First-principles data

At the PBEsol level, Al3AsSb2 [I-4m2] (remark: without LO-TO splitting) shows a highest phonon wavenumber at q = 0 (without LO–TO splitting) of 349 1/cm.

According to r2SCAN+D3(BJ), HfSn3S8 [C2/m] has an electron effective mass m* of 0.47 mₑ.

According to r²SCAN, In2AlAs3 [I-4m2] (-1% [110] uniaxial strain) has an energy relative to the unstrained structure of 0.496 meV atom⁻¹ and a uniaxial normal stress (compression negative) of -0.582 GPa.

At the PET-OMat-S (machine-learned potential) level, Pd2Au3In2Sn3 [P2/m] (remark: doubtful: it relaxed to a cell whose proportions differ from the given one's by over 8%) shows an enthalpy of formation of -0.19 eV/atom.

At the rSCAN level, a two-dimensional (2D) nanosheet of WSSe (remark: doubtful) shows a CBM depth below vacuum of 4.27 eV.

According to LDA, SnS2 (stannic sulfide) [P6_3/mmc] (remark: doubtful: it includes the strain energy of another functional's geometry) has an E − E(I4/m) of 170.5 meV atom⁻¹.

According to TPSS, VReS2Se2 [P3m1] (in the unit cell of TaReS2Se2) (remark: doubtful: the cells may be in different spin or electronic states, so their differences needn't come from the stated change) has a density of electronic states g(E) within roughly 0.2 eV on either side of the Fermi level of 0.677 states/eV per atom.

At the PET-OMat-S (machine-learned potential) level, orthorhombic tungsten hemicarbide (+0.8% [001] uniaxial strain) (remark: without LO-TO splitting) shows a highest phonon wavenumber at q = 0 (without LO–TO splitting) of 707 1/cm.

According to PBEsol, TaN (tantalum(III) nitride) [P-62m] (ε_biax = -3% in the (0001) plane, all other strains zero) has a density of electronic states g(E) within roughly 0.2 eV on either side of the Fermi level of 0.089 states/eV per atom, an energy relative to the unstrained structure of 54.25 meV atom⁻¹ and a mean in-plane stress (negative in compression) of -26.75 GPa.

According to rev-vdW-DF2, PbZnBiCl [P-6m2] ((0001) biaxial strain, ε = -1%) has a density of electronic states g(E) within roughly 0.2 eV on either side of the Fermi level of 0.279 states/eV per atom and a mean in-plane stress (negative in compression) of -0.973 GPa.

At the r²SCAN level, HfSnO4 [R-3m] shows a computed E_g of 2.95 eV.

When ZnS (P63mc) is measured, the band gap is 3.91 eV (2H, 2 K, gap at Gamma). According to PBEsol, hexagonal zinc monosulfide has a computed smallest direct gap of 2.164 eV.